Simulation summary

crystal, symmetry, functional, result, measured
Zr5BC4, "I4/m, no. 87", r2SCAN meta-GGA, phonon-limited resistivity at 300 K along the best direction in r2SCAN 10.55 μΩ cm; ratio of the highest to the lowest resistivity by direction in r2SCAN 1.14; phonon-limited resistivity at 77 K by Ziman's formula in r2SCAN 0.61 μΩ cm; rise of the phonon-limited resistivity with temperature at 300 K 0.504 % per K; Drude lifetime of the electrons at 300 K in r2SCAN 22.6 fs; plasma energy in r2SCAN 4.33 eV, -
Y6MgNi2, "Immm, no. 71", r2SCAN meta-GGA, phonon-limited resistivity at 300 K along the best direction in r2SCAN 279.64 μΩ cm, -
Rb3Zn4As4Br, "P4/mmm, no. 123", r2SCAN meta-GGA, phonon-limited resistivity at 300 K along the best direction in r2SCAN 22.29 μΩ cm; ratio of the highest to the lowest resistivity by direction in r2SCAN 1289.39; phonon-limited resistivity at 77 K by Ziman's formula in r2SCAN 6.56 μΩ cm; rise of the phonon-limited resistivity with temperature at 300 K in r2SCAN 0.348 % per K; Drude lifetime of the electrons at 300 K in r2SCAN 12.6 fs; plasma energy in r2SCAN 3.40 eV, -
BiSc6Se5, "C2/m, no. 12", r2SCAN meta-GGA, phonon-limited resistivity at 300 K along the best direction in r2SCAN 66.79 μΩ cm, -
MoCoB, "Pnma, no. 62", r2SCAN meta-GGA, phonon-limited resistivity at 300 K along the best direction in r2SCAN 29.57 μΩ cm; ratio of the highest to the lowest resistivity by direction in r2SCAN 1.71; phonon-limited resistivity at 77 K by Ziman's formula 3.16 μΩ cm; rise of the phonon-limited resistivity with temperature at 300 K in r2SCAN 0.427 % per K; Drude lifetime of the electrons at 300 K in r2SCAN 33.2 fs; plasma energy in r2SCAN 1.91 eV, -
Hf5ReOs4, "R-3m, no. 166", r2SCAN meta-GGA, phonon-limited resistivity at 300 K along the best direction in r2SCAN 3.33 μΩ cm; ratio of the highest to the lowest resistivity by direction in r2SCAN 1.17; phonon-limited resistivity at 77 K by Ziman's formula in r2SCAN 0.57 μΩ cm; rise of the phonon-limited resistivity with temperature at 300 K in r2SCAN 0.358 % per K; Drude lifetime of the electrons at 300 K in r2SCAN 58.7 fs; plasma energy in r2SCAN 4.88 eV, -
ScTaB4, "Immm, no. 71", r2SCAN meta-GGA, phonon-limited resistivity at 300 K along the best direction in r2SCAN 6.65 μΩ cm; ratio of the highest to the lowest resistivity by direction in r2SCAN 1.15; phonon-limited resistivity at 77 K by Ziman's formula in r2SCAN 0.54 μΩ cm; rise of the phonon-limited resistivity with temperature at 300 K in r2SCAN 0.501 % per K; Drude lifetime of the electrons at 300 K in r2SCAN 34.1 fs; plasma energy in r2SCAN 4.51 eV, -
Sc3ZrC3O, "Pm-3m, no. 221", r2SCAN meta-GGA, phonon-limited resistivity at 300 K along the best direction in r2SCAN 19.62 μΩ cm; ratio of the highest to the lowest resistivity by direction in r2SCAN 1.00; phonon-limited resistivity at 77 K by Ziman's formula in r2SCAN 0.63 μΩ cm; rise of the phonon-limited resistivity with temperature at 300 K in r2SCAN 0.516 % per K; Drude lifetime of the electrons at 300 K in r2SCAN 12.1 fs; plasma energy in r2SCAN 4.53 eV, -
HfNbB4, "P6/mmm, no. 191", r2SCAN meta-GGA, phonon-limited resistivity at 300 K along the best direction in r2SCAN 6.38 μΩ cm; ratio of the highest to the lowest resistivity by direction in r2SCAN 1.21; phonon-limited resistivity at 77 K by Ziman's formula in r2SCAN 0.49 μΩ cm; rise of the phonon-limited resistivity with temperature at 300 K in r2SCAN 0.485 % per K; Drude lifetime of the electrons at 300 K in r2SCAN 14.6 fs; plasma energy in r2SCAN 7.03 eV, -
Heusler YMgZn2, -, r2SCAN meta-GGA, phonon-limited resistivity at 300 K along the best direction in r2SCAN 11.37 μΩ cm; ratio of the highest to the lowest resistivity by direction in r2SCAN 1.00; phonon-limited resistivity at 77 K by Ziman's formula in r2SCAN 2.02 μΩ cm; rise of the phonon-limited resistivity with temperature at 300 K in r2SCAN 0.355 % per K; Drude lifetime of the electrons at 300 K 13.5 fs; plasma energy in r2SCAN 5.65 eV, -
Pm2BiI2, R-3m, r2SCAN meta-GGA, phonon-limited resistivity at 300 K along the best direction in r2SCAN 34.39 μΩ cm, -
Zr3C2N, "P-3m1, no. 164", r2SCAN meta-GGA, phonon-limited resistivity at 300 K along the best direction in r2SCAN 10.50 μΩ cm; ratio of the highest to the lowest resistivity by direction in r2SCAN 1.72; phonon-limited resistivity at 77 K by Ziman's formula in r2SCAN 0.70 μΩ cm; rise of the phonon-limited resistivity with temperature at 300 K 0.496 % per K; Drude lifetime of the electrons at 300 K in r2SCAN 15.1 fs; plasma energy in r2SCAN 5.16 eV, -
LiBe, "Fd-3m, no. 227", r2SCAN meta-GGA, phonon-limited resistivity at 300 K along the best direction in r2SCAN 7.86 μΩ cm; ratio of the highest to the lowest resistivity by direction in r2SCAN 1.00; phonon-limited resistivity at 77 K by Ziman's formula in r2SCAN 0.37 μΩ cm; rise of the phonon-limited resistivity with temperature at 300 K in r2SCAN 0.457 % per K; Drude lifetime of the electrons at 300 K in r2SCAN 9.0 fs; plasma energy in r2SCAN 8.30 eV, -
SrGaSn, "P3m1, no. 156", r2SCAN meta-GGA, phonon-limited resistivity at 300 K along the best direction in r2SCAN 76.91 μΩ cm; ratio of the highest to the lowest resistivity by direction in r2SCAN 1.11; phonon-limited resistivity at 77 K by Ziman's formula in r2SCAN 17.91 μΩ cm; rise of the phonon-limited resistivity with temperature at 300 K in r2SCAN 0.340 % per K; Drude lifetime of the electrons at 300 K in r2SCAN 4.6 fs; plasma energy in r2SCAN 3.64 eV, -
Hf4AlC2, "Cmcm, no. 63", r2SCAN meta-GGA, phonon-limited resistivity at 300 K along the best direction in r2SCAN 20.32 μΩ cm, -
ScTiNi2, P4/mmm, r2SCAN meta-GGA, phonon-limited resistivity at 300 K along the best direction in r2SCAN 30.09 μΩ cm; ratio of the highest to the lowest resistivity by direction in r2SCAN 2.16; phonon-limited resistivity at 77 K by Ziman's formula in r2SCAN 6.94 μΩ cm; rise of the phonon-limited resistivity with temperature at 300 K in r2SCAN 0.352 % per K; Drude lifetime of the electrons at 300 K in r2SCAN 5.2 fs; plasma energy in r2SCAN 5.07 eV, -
Ti4GeB4N, "R-3m, no. 166", r2SCAN meta-GGA, phonon-limited resistivity at 300 K along the best direction in r2SCAN 19.51 μΩ cm; ratio of the highest to the lowest resistivity by direction in r2SCAN 2.13; phonon-limited resistivity at 77 K by Ziman's formula in r2SCAN 2.07 μΩ cm; rise of the phonon-limited resistivity with temperature at 300 K in r2SCAN 0.443 % per K; Drude lifetime of the electrons at 300 K in r2SCAN 22.9 fs; plasma energy in r2SCAN 3.00 eV, -
LiCuSb, P4/nmm, r2SCAN meta-GGA, phonon-limited resistivity at 300 K along the best direction in r2SCAN 11.82 μΩ cm, -
KHg, "P-1, no. 2", r2SCAN meta-GGA, phonon-limited resistivity at 300 K along the best direction in r2SCAN 30.87 μΩ cm; ratio of the highest to the lowest resistivity by direction in r2SCAN 2.38; phonon-limited resistivity at 77 K by Ziman's formula in r2SCAN 10.89 μΩ cm; rise of the phonon-limited resistivity with temperature at 300 K in r2SCAN 0.336 % per K; Drude lifetime of the electrons at 300 K in r2SCAN 17.0 fs; plasma energy in r2SCAN 2.54 eV, -
DyNiCuSi2, I-4m2, r2SCAN meta-GGA, phonon-limited resistivity at 300 K along the best direction in r2SCAN 8.14 μΩ cm; ratio of the highest to the lowest resistivity by direction in r2SCAN 1.61; phonon-limited resistivity at 77 K by Ziman's formula in r2SCAN 1.50 μΩ cm; rise of the phonon-limited resistivity with temperature at 300 K in r2SCAN 0.382 % per K; Drude lifetime of the electrons at 300 K in r2SCAN 14.7 fs; plasma energy in r2SCAN 5.54 eV, -
Zr2NH2, "P-3m1, no. 164", r2SCAN meta-GGA, phonon-limited resistivity at 300 K along the best direction in r2SCAN 14.31 μΩ cm; ratio of the highest to the lowest resistivity by direction in r2SCAN 1.41; phonon-limited resistivity at 77 K by Ziman's formula in r2SCAN 1.71 μΩ cm; rise of the phonon-limited resistivity with temperature at 300 K 0.431 % per K; Drude lifetime of the electrons at 300 K in r2SCAN 6.9 fs; plasma energy in r2SCAN 6.33 eV, -
Ti5ReOs4, "R-3m, no. 166", r2SCAN meta-GGA, phonon-limited resistivity at 300 K along the best direction in r2SCAN 4.95 μΩ cm; ratio of the highest to the lowest resistivity by direction in r2SCAN 1.10; phonon-limited resistivity at 77 K by Ziman's formula 0.62 μΩ cm; rise of the phonon-limited resistivity with temperature at 300 K in r2SCAN 0.383 % per K; Drude lifetime of the electrons at 300 K in r2SCAN 37.8 fs; plasma energy in r2SCAN 5.03 eV, -
DyMgPdAg, "F-43m, no. 216", r2SCAN meta-GGA, phonon-limited resistivity at 300 K along the best direction in r2SCAN 20.94 μΩ cm; ratio of the highest to the lowest resistivity by direction in r2SCAN 1.00; phonon-limited resistivity at 77 K by Ziman's formula in r2SCAN 4.71 μΩ cm; rise of the phonon-limited resistivity with temperature at 300 K in r2SCAN 0.341 % per K; Drude lifetime of the electrons at 300 K in r2SCAN 6.1 fs; plasma energy in r2SCAN 6.17 eV, -
La2RuIrB2, P21, r2SCAN meta-GGA, phonon-limited resistivity at 300 K along the best direction in r2SCAN 93.10 μΩ cm; ratio of the highest to the lowest resistivity by direction in r2SCAN 2.33; phonon-limited resistivity at 77 K by Ziman's formula in r2SCAN 21.66 μΩ cm; rise of the phonon-limited resistivity with temperature at 300 K in r2SCAN 0.373 % per K; Drude lifetime of the electrons at 300 K in r2SCAN 7.6 fs; plasma energy in r2SCAN 2.35 eV, -
Dy6Ga3Sn7, "P-6, no. 174", r2SCAN meta-GGA, phonon-limited resistivity at 300 K along the best direction in r2SCAN 26.82 μΩ cm; ratio of the highest to the lowest resistivity by direction in r2SCAN 1.01; phonon-limited resistivity at 77 K by Ziman's formula in r2SCAN 5.24 μΩ cm; rise of the phonon-limited resistivity with temperature at 300 K in r2SCAN 0.348 % per K; Drude lifetime of the electrons at 300 K in r2SCAN 14.8 fs; plasma energy in r2SCAN 3.51 eV, -
vanadium disilicide (VSi2), "Ccce, no. 68", r2SCAN meta-GGA, phonon-limited resistivity at 300 K along the best direction in r2SCAN 39.04 μΩ cm; ratio of the highest to the lowest resistivity by direction in r2SCAN 3.09; phonon-limited resistivity at 77 K by Ziman's formula in r2SCAN 3.94 μΩ cm; rise of the phonon-limited resistivity with temperature at 300 K in r2SCAN 0.434 % per K; Drude lifetime of the electrons at 300 K in r2SCAN 13.2 fs; plasma energy in r2SCAN 2.37 eV, VSi2 (P6222): plasma energy 2.75 eV (optical)